First-principles data

A Co_Cu center in rhombohedral LaCuO₃ (sublattice concentration 1/8) was studied in HSE06 (remark: doubtful: it includes the strain energy of another functional's geometry), where its ΔE_sub equals -6.57 eV.

A Zr_Bi center in Bi2 Ni1 O8 Pt1 [P2/m] (sublattice concentration 1/4) was studied in r2SCAN, where its ΔE_sub equals -7.27 eV.